compound & space group & theory & result \\
\hline
AsTeS$_{2}$ & #1 & r2SCAN+rVV10 & percent change of axes for 1 percent of volume (a) 0.61; percent change of axes for 1 percent of volume (b) 0.25; percent change of axes for 1 percent of volume (c) 0.29 \\
Pb$_{3}$ZrTi$_{2}$O$_{9}$ & #25 & DFT-r2SCAN & percent change of axes for 1 percent of volume (a) -0.04; percent change of axes for 1 percent of volume (b) -0.03; percent change of axes for 1 percent of volume (c) 1.07 \\
GdCuO$_{2}$ & #194 & DFT-r2SCAN & percent change of axes for 1 percent of volume (a) 0.42; percent change of axes for 1 percent of volume (c) 0.16 \\
Mg$_{5}$NiO$_{6}$ & #12 & r2SCAN+U & percent change of axes for 1 percent of volume (a) 0.33; percent change of axes for 1 percent of volume (b) 0.34; percent change of axes for 1 percent of volume (c) 0.33 \\
β-NiB$_{4}$O$_{7}$ & - & r2SCAN+U & percent change of axes for 1 percent of volume (a) 0.24; percent change of axes for 1 percent of volume (b) 0.46; percent change of axes for 1 percent of volume (c) 0.30 \\
RuPSe & #14 & DFT-r2SCAN & percent change of axes for 1 percent of volume (a) 0.35; percent change of axes for 1 percent of volume (b) 0.29; percent change of axes for 1 percent of volume (c) 0.32 \\
LaIn$_{2}$ & #74 & DFT-r2SCAN & percent change of axes for 1 percent of volume (a) 0.22; percent change of axes for 1 percent of volume (b) 0.35; percent change of axes for 1 percent of volume (c) 0.43 \\
epsilon-Bi$_{2}$O$_{3}$ & #56 & DFT-r2SCAN & percent change of axes for 1 percent of volume (a) 0.78; percent change of axes for 1 percent of volume (b) 0.06; percent change of axes for 1 percent of volume (c) 0.16 \\
SrZrN$_{2}$ & #166 & DFT-r2SCAN & percent change of axes for 1 percent of volume (a) 0.34; percent change of axes for 1 percent of volume (c) 0.32 \\
Be$_{2}$Ge$_{2}$AsP$_{3}$ & #5 & DFT-r2SCAN & percent change of axes for 1 percent of volume (a) 0.33; percent change of axes for 1 percent of volume (b) 0.33; percent change of axes for 1 percent of volume (c) 0.34 \\
3R beta-CuSCN & - & DFT-r2SCAN & percent change of axes for 1 percent of volume (a) 0.48; percent change of axes for 1 percent of volume (c) 0.05 \\
Cu$_{3}$V$_{4}$S$_{8}$ & #8 & DFT-r2SCAN & percent change of axes for 1 percent of volume (a) 0.36; percent change of axes for 1 percent of volume (b) 0.41; percent change of axes for 1 percent of volume (c) 0.28 \\